Calculated properties

With r2SCAN+rVV10, we obtain for In₂(C₂O₄)₃·6H₂O (No. 14) a formation energy per atom of -1.24 eV atom⁻¹.